| formula | symmetry | case | functional | remark | result |
|---|---|---|---|---|---|
| Ru3CuAl4 | Pmmm | neutral missing Ru atom (14-fold site), 32-atom simulation cell | DFT-r2SCAN | doubtful: the result may have an error that comes from the set-up or the analysis | average outward relaxation of the first-neighbor shell around the defect -0.011 angstrom |
| MgSe2 | Pnnm | neutral missing Mg atom, 24-atom simulation cell | DFT-r2SCAN | - | average outward relaxation of the first-neighbor shell around the defect -0.039 angstrom; largest displacement of a host atom 0.104 angstrom |
| Pb2SSe | P4/nmm | neutral missing Se atom, 32-atom simulation cell | DFT-r2SCAN | - | average outward relaxation of the first-neighbor shell around the defect -0.127 angstrom; largest displacement of a host atom 0.510 angstrom |
| Cr2TiHf2N5 | R-3m | neutral Ti vacancy, 40-atom cell | DFT-r2SCAN | - | average outward relaxation of the first-neighbor shell around the defect 0.089 angstrom; largest displacement of a host atom 0.107 angstrom |